According to rev-vdW-DF2, adsorbed NHN on Rh(211) has a shortest N-Rh distance (adsorbate N, surface Rh) of 1.99 Å, a r(N–N) within the adsorbate of 1.38 Å and a length of the N–H bond in the adsorbed state of 1.03 Å.